DFT results

## BaCoF6 [R-3m]
PBEsol results
remark: doubtful
formation energy: -2.58 eV per atom

## Sn2S2SeTe [Pm], sheet, 1 layer
PBEsol+D3(BJ) results
remark: doubtful: it includes the strain energy of another functional's geometry
formation energy: -0.22 eV per atom

## KLi2Au3P2 [R-3m]
OFR2 results
formation energy: -0.42 eV per atom

## BrCdF2Tl [P4mm], two-dimensional structure, 1 monolayer
rev-vdW-DF2 results
formation energy: -1.53 eV per atom

## Y2Rh2Zn [C2/c]
optB88-vdW results
remark: doubtful: it includes the strain energy of another functional's geometry
formation energy: -0.82 eV per atom

## Fe2IrRh6 [C2/m]
PBEsol results
formation energy: -0.01 eV per atom

## Fe4Mo [I4/m]
optPBE-vdW results
remark: doubtful: it includes the strain energy of another functional's geometry
formation energy: 0.03 eV per atom

## Ca2N2Sr [P-3m1]
LDA results
remark: doubtful: it includes the strain energy of another functional's geometry
formation energy: -0.98 eV per atom

## CdCuMg3Si2Zn2 [Amm2]
SG4 results
formation energy: -0.07 eV per atom

## Rb2Au6SnSi [R3m]
SevenNet-0 (machine-learned potential) results
formation energy: -0.32 eV per atom

## cubic AuBiCa
LDA results
remark: doubtful: it includes the strain energy of another functional's geometry
formation energy: -0.73 eV per atom

## BeHgS4Zn2 [R3m]
PBEsol results
formation energy: -0.65 eV per atom

## GeS2Se2Sn [Cm], two-dimensional structure, 1 monolayer
PBEsol+D3(BJ) results
remark: doubtful: it includes the strain energy of another functional's geometry
formation energy: -0.23 eV per atom

## Al8Si [I4/mmm]
r2SCAN-L results
remark: doubtful: it includes the strain energy of another functional's geometry
formation energy: 0.08 eV per atom

## BaTa2O6 [P-31m]
GAM results
remark: doubtful: it includes the strain energy of another functional's geometry
formation energy: -2.60 eV per atom

## CSbTi2 [P6_3/mmc]
PET-MAD-S 1.6 (machine-learned potential) results
formation energy: -0.84 eV per atom